First-principles data

m-zirconium dioxide, W-on-Zr substitution (WZr), net spin 1 μB at charge +1 and 2 μB at charge 0 by HSE06 (remark: the host also self-traps holes; such values missed their lab check) → emission width at 0 K (hole capture at charge 0) 0.54 eV
non-crystalline In–Ga–Zn oxide with [In]:[Ga]:[Zn] = 2:1:2, O atom (neighbours Zn at 1.94 Å (which has 4 O), Ga at 1.96 Å (5 O), Zn at 2.03 Å (6 O), Zn at 2.07 Å (5 O)), defect-free, quenched sample 3 by HSE06 ΔSCF on r²SCAN geometries (remark: not checked against measurements; a learned potential made the glass) → core-level O 1s binding-energy shift (relative to its element's mean in the defect-free film) -0.19 eV
Nb at the coincidence interface of Mo(110) with TiN(001), one solute atom per 0.84 nm², matched at 12:10 surface cells, rotated by 26.2°, TiN strained by -1.9% and -4.1% by PBEsol (remark: the same calculation in r2SCAN missed its lab check; an idealized interface, with no sites tried inside the TiN; the fracture surfaces are metastable) → Rice-Wang change in the work of separation per solute atom (negative if embrittling) (solute on the TiN fracture surface) 4.82 eV
SiMe3(NHSiMe3) adsorbed on hydroxylated monoclinic HfO2(-111), with 2.3 terminal OH and 2.3 bridging OH per nm², coverage 0.76 per nm², intact by r²SCAN+rVV10 → deformation energy of the surface 0.52 eV, deformation energy of the adsorbate 0.74 eV, interaction energy of the deformed adsorbate and surface -2.59 eV, nonlocal dispersion term of the adsorption energy -0.80 eV